Calculated properties

With r²SCAN with spin–orbit coupling, we obtain for electrons in the conduction band of trigonal KNaTeO3·3H2O (space group No. 159) a S at carrier concentration 1e+18 cm⁻³ and T = 300 K of -646 uV/K, a S at carrier concentration 1e+19 cm⁻³ and T = 300 K of -448 uV/K, a S at carrier concentration 1e+20 cm⁻³ and T = 300 K of -253 uV/K and a S at carrier concentration 1e+21 cm⁻³ and T = 300 K of -81 uV/K.

With HSE06 with spin–orbit coupling, we obtain for electrons in Sr5Ca3Si4 (space group Pm) a S at carrier concentration 1e+18 cm⁻³ and T = 300 K of -354 uV/K, a S at carrier concentration 1e+19 cm⁻³ and T = 300 K of -169 uV/K, a S at carrier concentration 1e+20 cm⁻³ and T = 300 K of -50 uV/K and a S at carrier concentration 1e+21 cm⁻³ and T = 300 K of -34 uV/K.

With r²SCAN with spin–orbit coupling, we obtain for holes in the valence band of monoclinic tantalum triselenide (TaSe3) (space group No. 11) (remark: The undoped crystal's own electrons and holes change the coefficient by 10 μV/K or more up to 10²⁰ per cm³ at 300 K, up to 10²¹ at 600 K and up to 10²¹ at 900 K, and the second set's often at heavier doping and lower temperature too. Those values hang on the overlap, and on giving electrons and holes the same relaxation time. r2SCAN can close a real gap. HSE06 gives these bands no gap) a S at carrier concentration 1e+18 cm⁻³ and T = 300 K of 31 uV/K, a S at carrier concentration 1e+19 cm⁻³ and T = 300 K of 32 uV/K, a S at carrier concentration 1e+20 cm⁻³ and T = 300 K of 45 uV/K and a S at carrier concentration 1e+21 cm⁻³ and T = 300 K of 36 uV/K.

With r²SCAN with spin–orbit coupling, we obtain for electrons in the conduction band of orthorhombic barium tungstate (BaWO4) (space group No. 63) a S at carrier concentration 1e+18 cm⁻³ and T = 300 K of -460 uV/K, a S at carrier concentration 1e+19 cm⁻³ and T = 300 K of -267 uV/K, a S at carrier concentration 1e+20 cm⁻³ and T = 300 K of -109 uV/K and a S at carrier concentration 1e+21 cm⁻³ and T = 300 K of -65 uV/K.

With HSE06 with spin–orbit coupling, we obtain for holes in BeBr2 (space group Ibam) a S at carrier concentration 1e+18 cm⁻³ and T = 300 K of 651 uV/K, a S at carrier concentration 1e+19 cm⁻³ and T = 300 K of 456 uV/K, a S at carrier concentration 1e+20 cm⁻³ and T = 300 K of 279 uV/K and a S at carrier concentration 1e+21 cm⁻³ and T = 300 K of 140 uV/K.

With HSE06 with spin–orbit coupling, we obtain for electrons in the conduction band of triclinic ordered Hf0.875Zr0.125O2 (space group No. 1) a S at carrier concentration 1e+18 cm⁻³ and T = 300 K of -658 uV/K, a S at carrier concentration 1e+19 cm⁻³ and T = 300 K of -460 uV/K, a S at carrier concentration 1e+20 cm⁻³ and T = 300 K of -270 uV/K and a S at carrier concentration 1e+21 cm⁻³ and T = 300 K of -106 uV/K.

With HSE06 with spin–orbit coupling, we obtain for electrons in the conduction band of hexagonal Zr2NiAs2 (space group No. 194) a S at carrier concentration 1e+18 cm⁻³ and T = 300 K of -13 uV/K, a S at carrier concentration 1e+19 cm⁻³ and T = 300 K of -13 uV/K, a S at carrier concentration 1e+20 cm⁻³ and T = 300 K of -13 uV/K and a S at carrier concentration 1e+21 cm⁻³ and T = 300 K of -18 uV/K.

With r²SCAN with spin–orbit coupling, we obtain for electrons in the conduction band of ABW-type CsAlSiO4 a S at carrier concentration 1e+18 cm⁻³ and T = 300 K of -386 uV/K, a S at carrier concentration 1e+19 cm⁻³ and T = 300 K of -197 uV/K and a S at carrier concentration 1e+20 cm⁻³ and T = 300 K of -60 uV/K.

With HSE06 with spin–orbit coupling, we obtain for electrons in the conduction band of tetragonal zinc indium telluride (ZnIn2Te4) (space group No. 82) a S at carrier concentration 1e+18 cm⁻³ and T = 300 K of -261 uV/K, a S at carrier concentration 1e+19 cm⁻³ and T = 300 K of -129 uV/K, a S at carrier concentration 1e+20 cm⁻³ and T = 300 K of -83 uV/K and a S at carrier concentration 1e+21 cm⁻³ and T = 300 K of -41 uV/K.

Calculations on holes in BaH2TeO2F4 (space group Pmn21) with HSE06 with spin–orbit coupling (remark: The holes are so heavy that they may hop rather than move in bands, which the calculation assumes) yield a S at carrier concentration 1e+18 cm⁻³ and T = 300 K of 819 uV/K, a S at carrier concentration 1e+19 cm⁻³ and T = 300 K of 621 uV/K, a S at carrier concentration 1e+20 cm⁻³ and T = 300 K of 423 uV/K and a S at carrier concentration 1e+21 cm⁻³ and T = 300 K of 225 uV/K.

With r²SCAN with spin–orbit coupling, we obtain for holes in PtGeSe4 (space group C2/m) (remark: The undoped crystal's own electrons and holes change the coefficient by 10 μV/K or more up to 10¹⁸ per cm³ at 600 K and up to 10¹⁹ at 900 K, and the second set's often at heavier doping and lower temperature too. Those values hang on the gap, and on giving electrons and holes the same relaxation time. r2SCAN usually makes a gap too narrow. HSE06 gives these bands a gap of 0.94 eV) a S at carrier concentration 1e+18 cm⁻³ and T = 300 K of 461 uV/K, a S at carrier concentration 1e+19 cm⁻³ and T = 300 K of 266 uV/K, a S at carrier concentration 1e+20 cm⁻³ and T = 300 K of 97 uV/K and a S at carrier concentration 1e+21 cm⁻³ and T = 300 K of 29 uV/K.

With HSE06 with spin–orbit coupling, we obtain for holes in the valence band of wurtzite indium antimonide a S at carrier concentration 1e+18 cm⁻³ and T = 300 K of 296 uV/K, a S at carrier concentration 1e+19 cm⁻³ and T = 300 K of 160 uV/K and a S at carrier concentration 1e+20 cm⁻³ and T = 300 K of 71 uV/K.

Calculations on holes in AlVO4 (space group I-4) with r²SCAN with spin–orbit coupling yield a S at carrier concentration 1e+18 cm⁻³ and T = 300 K of 779 uV/K, a S at carrier concentration 1e+19 cm⁻³ and T = 300 K of 580 uV/K, a S at carrier concentration 1e+20 cm⁻³ and T = 300 K of 382 uV/K and a S at carrier concentration 1e+21 cm⁻³ and T = 300 K of 184 uV/K.

With HSE06 with spin–orbit coupling, we obtain for holes in the valence band of triclinic LaCuW2O8 (space group No. 2) a S at carrier concentration 1e+18 cm⁻³ and T = 300 K of 688 uV/K, a S at carrier concentration 1e+19 cm⁻³ and T = 300 K of 490 uV/K, a S at carrier concentration 1e+20 cm⁻³ and T = 300 K of 292 uV/K and a S at carrier concentration 1e+21 cm⁻³ and T = 300 K of 102 uV/K.

With HSE06 with spin–orbit coupling, we obtain for holes in the valence band of orthorhombic CuScZrSe4 (space group No. 74) a S at carrier concentration 1e+18 cm⁻³ and T = 300 K of 413 uV/K, a S at carrier concentration 1e+19 cm⁻³ and T = 300 K of 227 uV/K, a S at carrier concentration 1e+20 cm⁻³ and T = 300 K of 93 uV/K and a S at carrier concentration 1e+21 cm⁻³ and T = 300 K of 31 uV/K.

Calculations on holes in the valence band of tetragonal SrMgBiF (space group No. 129) with HSE06 with spin–orbit coupling yield a S at carrier concentration 1e+18 cm⁻³ and T = 300 K of 442 uV/K, a S at carrier concentration 1e+19 cm⁻³ and T = 300 K of 245 uV/K, a S at carrier concentration 1e+20 cm⁻³ and T = 300 K of 68 uV/K and a S at carrier concentration 1e+21 cm⁻³ and T = 300 K of 51 uV/K.